Simulation summary

the hafnium zirconium titanium oxide HfZrTi2O8 (I-4m2, No. 119) was studied in DFT-r2SCAN, where its theoretical bandgap energy equals 4.0 eV.
In the lab, unstrained GaSe (β) shows a band gap of 2.1 eV (single crystal). Within DFT-PBE, the gallium selenide GaSe (P6_3/mmc, No. 194) (+3% biaxial strain in the (11-20) plane) is found to have a theoretical bandgap energy of 0.0 eV.
Within DFT (LDA), the calcium silver gallium antimonide CaAgGaSb2 (P3m1, No. 156) is found to have a theoretical bandgap energy of 0.0 eV.
Within HSE06@PBE, GeSi2N4 (Imma, No. 74) (-0.8% biaxial strain in the (001) plane) is found to have a theoretical bandgap energy of 3.1 eV.